Calculated properties

According to r2SCAN+D3(BJ), monoclinic Sb2S3 (antimony sulfide) in P21/c (-0.8% equibiaxial strain in (010)) (remark: without LO-TO splitting) has a maximum zone-center phonon frequency (no LO-TO splitting) of 352 cm^-1.
At the DFT-PBEsol level, orthorhombic LiInSSe in I212121 (uniaxial strain ε = +3% along [100]) (remark: without LO-TO splitting) shows a maximum zone-center phonon frequency (no LO-TO splitting) of 352 cm^-1.
According to DFT-PBEsol, rhombohedral ordered Hg0.75Zn0.25Se in R3m (-1% equibiaxial strain in (11-20)) (remark: without LO-TO splitting) has a maximum zone-center phonon frequency (no LO-TO splitting) of 217 cm^-1.
At the PET-OMat-S (machine-learned potential) level, tetragonal Na2LiAsSe4 in I-4 (remark: without LO-TO splitting) shows a maximum zone-center phonon frequency (no LO-TO splitting) of 363 cm^-1.